HSEsol predicts that hafnium oxide [Pca21, No. 29] (under +2.4% shear between [100] and [010]) has a calculated direct gap Eg,dir of 6.132 eV. As measured, unstrained HfO2 (phase not stated) has a smallest direct gap of 5.9 eV.
PBEsol predicts that Ag4Au [I4/m, No. 87] (under an applied pressure of 5 GPa) has an electronic density of states near the Fermi level (within about 0.2 eV) of 0.257 states/eV per atom.
HSE06 predicts that CGe3 [P-4m2, No. 115] (remark: doubtful: it includes the strain energy of another functional's geometry) has a ΔE_mix vs. Fd-3m Ge and Fd-3m C of 564.6 meV/atom.
mBEEF predicts that CSi7 [P-4m2, No. 115] ((110)-plane biaxial strain: -0.8%) has an electronic density of states near the Fermi level (within about 0.2 eV) of 0.021 states/eV per atom, a strain energy per atom of 1.594 meV/atom and an avg. in-plane stress (+ = tension) of -1.830 GPa.
r2SCAN+SOC predicts that Pb4Cd2Se5Te [P-3m1] (-0.75% biaxial strain in the (0001) plane) has a strain energy per atom of 0.802 meV/atom and an avg. in-plane stress (+ = tension) of -0.617 GPa.
SOGGA gives magnesium thiogallate [P-42m, No. 111] a minimum optical phonon frequency ω_min at the Γ point (imaginary modes negative) of 96.34 cm⁻¹, a mean electronic dielectric constant ε∞ of 5.474, an orientationally averaged refractive index in the long-wavelength limit of 2.340 and a signed birefringence (nε − nω) of -0.122.
LDA predicts that Al2BaS2Se2 [Cccm, No. 66] has a hole eff. mass (directional harmonic avg.) of 0.763 m0.
Stillinger-Weber (force field) predicts that ordered Cd0.5Zn0.5Se0.25Te0.75 [P-4m2, No. 115] has an atomic volume of 29.5 A^3/atom.
r2SCAN predicts that BaSrBiVO6 [R3] has a calculated band gap Eg of 1.97 eV.
mBJ predicts that MgCu2GeSeTe3 [Cm] has a conduction-band effective mass of 0.38 m0.
PBEsol predicts that GaI4Li3 [I4/mmm, No. 139] has an elastic Debye temperature θD of 185.7 K.
r2SCAN+D3(BJ) predicts that ordered In1.5Ga0.5BAs3 [P3m1, No. 156] (remark: doubtful: it includes the strain energy of another functional's geometry) has a ΔHf of 0.00 eV/atom.
LDA predicts that CuTiZr [Imma, No. 74] has an electronic density of states near the Fermi level (within about 0.2 eV) of 1.634 states/eV per atom.
PET-OMat-S (machine-learned potential) predicts that Ag2AuIn [I-4m2, No. 119] has a Voigt–Reuss–Hill shear modulus of 13.79 GPa, a Hill Young's modulus EH of 39.27 GPa, a C11 of 92.87 GPa, a C12 of 79.54 GPa, a C13 of 84.18 GPa and a C33 of 92.41 GPa.
QSGW gives Sc3AlN4 [Pm-3m] (at 20 GPa) a calculated band gap Eg of 1.31 eV.
PET-MAD-S 1.6 (machine-learned potential) gives ordered BeCd0.25Zn0.75Te2 [P3m1, No. 156] a bulk modulus K of 49 GPa.